Computed values

1. beta-Ga₂O₃, C-H pair (C_O–Hᵢ), 3-fold Ga-coordinated O site, mean distance 1.91 Å, total magnetic moment 0 μB for q = +3 and 1 μB for q = +2, metastable configuration for q = +3: HISS + one-dimensional multiphonon theory with HSE06 coupling (remark: it has rearranged away from the named sites; one charge is never the lowest (negative U); from an extrapolated curve; other routes probably dominate; such values missed their lab check badly, and real capture can be far faster) direct multiphonon capture cross-section at 300 K (electron capture at charge +3) 7.6e-18 cm²
2. ZB InP, Ru at the In position (RuIn), spin-polarized, total moment 0 μB at charge state +1 and 1 μB at charge state 0: HISS + one-dimensional multiphonon theory with HSE06 coupling (remark: other routes probably dominate; such values missed their lab check badly, and real capture can be far faster) direct multiphonon capture cross-section at 300 K (hole capture at charge 0) 3.2e-20 cm²
3. quartz (SiO₂) (#154), Al-Sn pair (AlSi–SnSi), spin-polarized, total moment 0 μB at charge state -1 and 1 μB at charge state -2: HISS + one-dimensional multiphonon theory with HSE06 coupling (remark: the same atoms are lower as another defect; the pair isn't bound at some charges; the repulsion is overstated; such values missed their lab check badly, and real capture can be far faster) direct multiphonon capture cross-section at 300 K (electron capture at charge -1) 8e-22 cm²
4. wurtzite AlN (#186), Mo at the Al position (MoAl), spin-polarized, total moment 2 μB at charge state +1 and 1 μB at charge state 0: DD-r2SCAN + one-dimensional multiphonon theory with HSE06 coupling (remark: the spin is unsure; a lower electronic state was found; from an extrapolated curve; other routes probably dominate; depends on where the coupling is taken; such values missed their lab check badly, and real capture can be far faster) direct multiphonon capture cross-section at 300 K (electron capture at charge +1) 7.7e-22 cm²
5. rutile SnO₂, Ga at the Sn position (GaSn), μ_tot(q = +1) = 2 μB, μ_tot(q = 0) = 1 μB, q = 0 in a metastable atomic configuration: HSE06 + one-dimensional multiphonon theory (remark: the carrier changes its orbital on the way; from an extrapolated curve; such values missed their lab check badly, and real capture can be far faster) direct multiphonon capture cross-section at 300 K (hole capture at charge 0) 9.8e-17 cm², direct multiphonon capture cross-section at 150 K (hole capture at charge 0) 1.2e-17 cm², direct multiphonon capture cross-section at 450 K (hole capture at charge 0) 2.6e-16 cm², direct multiphonon capture coefficient at 300 K (hole capture at charge 0) 9.7e-10 cm³/s, activation energy of the capture cross-section near 300 K (hole capture at charge 0) 0.07 eV
6. orthorhombic HfO₂ (hafnium oxide) (#29), W at the Hf position (WHf), spin-polarized, total moment 2 μB at charge state -2 and 1 μB at charge state -3: r2SCAN + one-dimensional multiphonon theory with HSE06 coupling (remark: one charge is never the lowest (negative U); depends on where the coupling is taken; such values missed their lab check badly, and real capture can be far faster) direct multiphonon capture cross-section at 300 K (electron capture at charge -2) 1.8e-18 cm²
7. α-Al₂O₃, La-vacancy pair (LaAl–VO), spin-polarized, total moment 1 μB at charge state +3 and 0 μB at charge state +2: HSE06 + one-dimensional multiphonon theory (remark: the repulsion is overstated; such values missed their lab check badly, and real capture can be far faster) direct multiphonon capture cross-section at 300 K (hole capture at charge +2) 2.6e-24 cm², direct multiphonon capture cross-section at 450 K (hole capture at charge +2) 7.6e-23 cm², direct multiphonon capture coefficient at 300 K (hole capture at charge +2) 2e-17 cm³/s, activation energy of the capture cross-section near 300 K (hole capture at charge +2) 0.22 eV
8. beta-Si₃N₄, O-H pair (O_N–Hᵢ), 3-fold Si-coordinated N site, mean distance 1.74 Å, total magnetic moment 1 μB for q = -1 and 0 μB for q = -2, metastable configuration for q = -1: HISS + one-dimensional multiphonon theory with HSE06 coupling (remark: one charge is never the lowest (negative U); it has rearranged away from the named sites; the pair isn't bound at some charges; one vibration describes it poorly; such values missed their lab check badly, and real capture can be far faster) direct multiphonon capture cross-section at 300 K (electron capture at charge -1) 2.1e-16 cm²
9. 4H-SiC, B-Mg pair (BSi–MgSi), Si_k–Si_k site pair, M(q = -2) = 1 μ_B, M(q = -3) = 0 μ_B, with the q = -3 state metastable: HSE06 + one-dimensional multiphonon theory (remark: the pair isn't bound at some charges; from an extrapolated curve; other routes probably dominate; such values missed their lab check badly, and real capture can be far faster) direct multiphonon capture cross-section at 300 K (hole capture at charge -3) 3.6e-22 cm², direct multiphonon capture cross-section at 150 K (hole capture at charge -3) 4.4e-22 cm², direct multiphonon capture cross-section at 450 K (hole capture at charge -3) 6.6e-22 cm², direct multiphonon capture coefficient at 300 K (hole capture at charge -3) 3.3e-15 cm³/s, activation energy of the capture cross-section near 300 K (hole capture at charge -3) 0.02 eV
10. wurtzite GaN (P63mc), Li on Ga's site next to interstitial F, net spin 1 μB at charge 0 and 0 μB at charge -1: DD-r2SCAN + one-dimensional multiphonon theory with HSE06 coupling (remark: the same atoms are lower as another defect; from an extrapolated curve; such values missed their lab check badly, and real capture can be far faster) direct multiphonon capture cross-section at 300 K (hole capture at charge -1) 9.7e-15 cm²
11. monoclinic InGaZnO₄ (indium gallium zinc oxide) (#10), Al-O pair (Al_Ga–Oᵢ), cation-ordered structure, total magnetic moment 1 μB for q = +1 and 0 μB for q = 0: HISS + one-dimensional multiphonon theory with HSE06 coupling (remark: such values missed their lab check badly, and real capture can be far faster) direct multiphonon capture cross-section at 300 K (hole capture at charge 0) 7.5e-16 cm²